First-principles data

When Y₂Fe₂Co₁₅ (R-3m) is calculated with GGA-PBE, the formation energy is -0.1 eV per atom.
When ordered TaMoSe₃.₅Te₀.₅ (P3m1) is calculated with DFT-LDA (remark: doubtful: it includes the strain energy of another functional's geometry), the formation energy is -0.7 eV per atom.
When AlInC₃N₆ (R3c) is calculated with MACE-MPA-0 (machine-learned potential), the formation energy is -0.3 eV per atom.
When Cs₂SeBr₆ (cesium hexabromoselenate(IV)) (Fm-3m) is calculated with GGA-PBEsol, the formation energy is -1.2 eV per atom.
When ordered Ba₀.₅Sr₀.₅ZrO₃ (Fm-3m) is calculated with MACE-MPA-0 (machine-learned potential), the formation energy is -3.4 eV per atom.
We ran GGA-PBE on NdV₁₆Ga₁₂ (R3m) and found that its formation energy is 0.0 eV per atom.
When rhombohedral BiAlO3 (R3c) is calculated with r2SCAN meta-GGA, the formation energy is -2.3 eV per atom.
When Ge₇C (P3m1) is calculated with GGA-PBEsol, the formation energy is 0.3 eV per atom.
We ran GGA-PBEsol on Li₄SnO₄ (P-1) and found that its formation energy is -1.9 eV per atom.
We ran GGA-PBE on ordered In₀.₅GaAl₀.₅O₃ (R3) (remark: doubtful: it includes the strain energy of another functional's geometry) and found that its formation energy is -2.0 eV per atom.
When Mo5Ge3 (I4/mcm) is calculated with DFT-LDA (remark: doubtful: it includes the strain energy of another functional's geometry), the formation energy is -0.2 eV per atom.
When WSe₃ (tungsten triselenide) (P-42₁m) is calculated with rev-vdW-DF2 (remark: doubtful), the formation energy is 0.1 eV per atom.